1. ordered Cd2Sn0.5Si0.5O4 (No. 10): MACE-MPA-0 (machine-learned potential) bulk modulus 139 GPa
2. Ag7Cu (No. 12): EAM (force field) bulk modulus 110 GPa
3. MgZn3STe3 (Amm2): PET-OMat-S (machine-learned potential) bulk modulus 42 GPa
4. CdZn4O5 (Immm): MACE-MPA-0 (machine-learned potential) bulk modulus 158 GPa
5. Sc3Zn4Si4 (No. 71): PET-OMat-S (machine-learned potential) bulk modulus 89 GPa
6. PbTiTeO6 (No. 188): r2SCAN meta-GGA bulk modulus 107 GPa
7. ZnIn2GeO6 (R3): MACE-MPA-0+D3(BJ) (machine-learned potential) bulk modulus 141 GPa
8. AuCu4In (No. 65): PET-OMat-S (machine-learned potential) bulk modulus 122 GPa
9. Ba4Ru2SO7 (C2/m): GGA-PBEsol bulk modulus 113 GPa
10. Ir2CoCuAl2 (No. 99): PET-OMat-S (machine-learned potential) bulk modulus 203 GPa
11. ordered In0.8Al0.2Sb0.8As0.2 (No. 119): MACE-MPA-0 (machine-learned potential) bulk modulus 45 GPa
12. Mg3Zn4S5Se2 (No. 160): MACE-MPA-0 (machine-learned potential) bulk modulus 57 GPa
13. Co2GaGe (No. 225), with the lattice vectors of Co2AlGe: r2SCAN meta-GGA bulk modulus 206 GPa
14. V7Ag (No. 229): HSE06 hybrid DFT bulk modulus 199 GPa
15. Mg3InSn4 (No. 47): PET-MAD-S 1.6 (machine-learned potential) bulk modulus 45 GPa
16. ScCr2AlO6 (No. 146): rigid-ion Morse (force field) bulk modulus 240 GPa
17. PtAg2CuSn2 (No. 71): SevenNet-l3i5 (machine-learned potential) bulk modulus 77 GPa
18. Ti2CoCu (No. 123): GGA-PBEsol bulk modulus 162 GPa
19. Zr4Se5S3 (Pm): r²SCAN+D3(BJ) bulk modulus 34 GPa
20. zinc titanium nitride (No. 122): GGA-PBEsol bulk modulus 172 GPa
21. YGe2 (No. 141): PET-OMat-S (machine-learned potential) bulk modulus 66 GPa
22. Sc3Tl (No. 221): r2SCAN meta-GGA bulk modulus 64 GPa
23. SnGeSi4N8 (I-4): BEEF-vdW bulk modulus 213 GPa
24. Ni4IrCu2 (No. 12): PET-OMat-S (machine-learned potential) bulk modulus 194 GPa
25. Au3Cu (No. 194): EAM (force field) bulk modulus 194 GPa
26. FeCo9Pd2 (No. 156), with the lattice vectors of FeCo9Ni2: GGA-PBEsol bulk modulus 321 GPa
27. Cr3NiP4 (No. 2): PET-OMat-S (machine-learned potential) (remark: not the ground state) bulk modulus 149 GPa
28. perovskite SrNbNO2: GGA-PBEsol bulk modulus 184 GPa
29. ordered Cd0.75Zn0.25S0.75Te0.25 (No. 156): Stillinger-Weber (force field) bulk modulus 70 GPa
30. LaZnSi (No. 187): DFT-LDA bulk modulus 85 GPa
31. HfSTe (No. 216): PET-OMat-S (machine-learned potential) bulk modulus 36 GPa
32. MnRhCoAl (F-43m): HSE12s (remark: doubtful) bulk modulus 127 GPa